Calculated properties

Task: estimate the r2SCAN+rVV10 result for K2MoOS3 [Pnma].
Answer: mean Bader basin volume (K) 20.9 Å³, mean Bader basin volume (Mo) 13.6 Å³, mean Bader basin volume (O) 19.7 Å³ and mean Bader basin volume (S) 33.6 Å³

Task: estimate the r²SCAN result for hexagonal Tb3CuSnSe7 (terbium copper tin selenide) [No. 173].
Answer: mean Bader basin volume (Tb) 17.3 Å³, mean Bader basin volume (Cu) 15.0 Å³, mean Bader basin volume (Sn) 18.6 Å³ and mean Bader basin volume (Se) 29.7 Å³

Task: estimate the r²SCAN result for orthorhombic BaHf4N6 (barium hafnium nitride) [No. 63].
Answer: mean Bader basin volume (Ba) 20.6 Å³, mean Bader basin volume (Hf) 10.9 Å³ and mean Bader basin volume (N) 14.1 Å³

Q: What does r²SCAN give for hexagonal La2Mn12P7 (lanthanum manganese phosphide) [No. 174]?
A: The mean Bader basin volume (La) is 19.6 Å³, the mean Bader basin volume (Mn) is 11.9 Å³ and the mean Bader basin volume (P) is 19.2 Å³.

Task: estimate the r²SCAN result for Gd2PtAl4Ge2 [I4/mmm].
Answer: mean Bader basin volume (Gd) 19.4 Å³, mean Bader basin volume (Pt) 39.8 Å³, mean Bader basin volume (Al) 8.7 Å³ and mean Bader basin volume (Ge) 30.9 Å³

Task: estimate the r2SCAN+U result for triclinic Sr4Fe3O10 (strontium iron oxide) [No. 2].
Answer: mean Bader basin volume (Sr) 16.6 Å³, mean Bader basin volume (Fe) 7.5 Å³ and mean Bader basin volume (O) 14.2 Å³

Task: estimate the r²SCAN result for orthorhombic K4CaSi3O9 [No. 40].
Answer: mean Bader basin volume (K) 18.7 Å³, mean Bader basin volume (Ca) 12.2 Å³, mean Bader basin volume (Si) 2.9 Å³ and mean Bader basin volume (O) 17.1 Å³

Q: What does r²SCAN give for Hf3As [C2/c]?
A: The mean Bader basin volume (Hf) is 18.7 Å³ and the mean Bader basin volume (As) is 23.5 Å³.

Task: estimate the r²SCAN result for orthorhombic V3Cr2B6 (vanadium chromium boride) [No. 65].
Answer: mean Bader basin volume (V) 8.2 Å³, mean Bader basin volume (Cr) 9.2 Å³ and mean Bader basin volume (B) 8.1 Å³

Q: What does r²SCAN give for tetragonal intermetallic AgGa2 [No. 140]?
A: The mean Bader basin volume (Ag) is 18.7 Å³ and the mean Bader basin volume (Ga) is 17.7 Å³.

Q: What does r2SCAN+U give for rhombohedral KNa2PuCl6 (potassium sodium plutonium chloride) [No. 146]?
A: The mean Bader basin volume (K) is 21.6 Å³, the mean Bader basin volume (Na) is 9.5 Å³, the mean Bader basin volume (Pu) is 21.0 Å³ and the mean Bader basin volume (Cl) is 36.8 Å³.

Task: estimate the r2SCAN+rVV10 result for orthorhombic RbPbInTe3 (rubidium lead indium telluride) [No. 63].
Answer: mean Bader basin volume (Rb) 30.1 Å³, mean Bader basin volume (Pb) 26.7 Å³, mean Bader basin volume (In) 23.3 Å³ and mean Bader basin volume (Te) 48.3 Å³

Task: estimate the r²SCAN result for trigonal VMo2CoP4 (vanadium molybdenum cobalt phosphide) [No. 164].
Answer: mean Bader basin volume (V) 9.6 Å³, mean Bader basin volume (Mo) 13.6 Å³, mean Bader basin volume (Co) 9.4 Å³ and mean Bader basin volume (P) 15.6 Å³

Q: What does r²SCAN give for Zr2RuCu [P4/mmm]?
A: The mean Bader basin volume (Zr) is 14.3 Å³, the mean Bader basin volume (Ru) is 23.1 Å³ and the mean Bader basin volume (Cu) is 17.6 Å³.

Q: What does r2SCAN+rVV10 give for monoclinic CCl4 [No. 14]?
A: The mean Bader basin volume (C) is 6.0 Å³ and the mean Bader basin volume (Cl) is 28.5 Å³.

Q: What does r²SCAN give for tetragonal Ba2Ag4SnGe3 (barium silver tin germanide) [No. 115]?
A: The mean Bader basin volume (Ba) is 26.5 Å³, the mean Bader basin volume (Ag) is 22.6 Å³, the mean Bader basin volume (Sn) is 26.1 Å³ and the mean Bader basin volume (Ge) is 23.5 Å³.

Task: estimate the r²SCAN result for Na4IrO5 [P-1].
Answer: mean Bader basin volume (Na) 7.9 Å³, mean Bader basin volume (Ir) 11.0 Å³ and mean Bader basin volume (O) 15.0 Å³

Task: estimate the r2SCAN+U+rVV10 result for ZnFe2(SO4)4·14H2O [P-1].
Answer: mean Bader basin volume (Zn) 8.7 Å³, mean Bader basin volume (Fe) 7.5 Å³, mean Bader basin volume (H) 1.7 Å³, mean Bader basin volume (S) 3.5 Å³ and mean Bader basin volume (O) 16.5 Å³

Q: What does r2SCAN+U give for orthorhombic AgCuRhO4 (silver copper rhodium oxide) [No. 74]?
A: The mean Bader basin volume (Ag) is 17.8 Å³, the mean Bader basin volume (Cu) is 10.0 Å³, the mean Bader basin volume (Rh) is 10.8 Å³ and the mean Bader basin volume (O) is 11.3 Å³.

Q: What does r²SCAN give for monoclinic intermetallic HfTi2Mn9 [No. 12]?
A: The mean Bader basin volume (Hf) is 15.8 Å³, the mean Bader basin volume (Ti) is 11.7 Å³ and the mean Bader basin volume (Mn) is 15.1 Å³.

Task: estimate the r²SCAN result for tetragonal intermetallic NiRh5Zn4 [No. 123].
Answer: mean Bader basin volume (Ni) 10.2 Å³, mean Bader basin volume (Rh) 15.9 Å³ and mean Bader basin volume (Zn) 10.4 Å³

Q: What does r2SCAN+rVV10 give for hexagonal TlCuTe (thallium copper telluride) [No. 187]?
A: The mean Bader basin volume (Tl) is 30.8 Å³, the mean Bader basin volume (Cu) is 17.5 Å³ and the mean Bader basin volume (Te) is 33.4 Å³.

Task: estimate the r2SCAN+U result for monoclinic Mn2F5 (manganese fluoride) [No. 15].
Answer: mean Bader basin volume (Mn) 8.6 Å³ and mean Bader basin volume (F) 12.1 Å³

Task: estimate the r²SCAN result for rhombohedral MgZnS2 (magnesium zinc sulfide) [No. 160].
Answer: mean Bader basin volume (Mg) 6.2 Å³, mean Bader basin volume (Zn) 13.6 Å³ and mean Bader basin volume (S) 32.3 Å³